{"compound": "La₆BiPSe₄", "space_group": "C2/m, #12", "method": "r2SCAN+D4", "electronic density of states near the Fermi level (within about 0.4 eV) [states/eV per atom]": 0.484}
{"compound": "AgGeSiAs3", "space_group": "P1", "method": "SG4", "electronic density of states near the Fermi level (within about 0.4 eV) [states/eV per atom]": 0.188}